Computed values

HSE12s predicts that a thin (100)-oriented layer of HfTi2Al2 (≈7-Å-thick layer with the outermost Al substituted by Mg, indices in the ordered crystal's lattice basis) (remark: doubtful) has a work function Φ of 3.78 eV.
r2SCAN+D3(BJ) gives a (110)-oriented surface of ZrSi2-type HfGe2 (14.7-Å-thick slab) a work function Φ of 3.35 eV.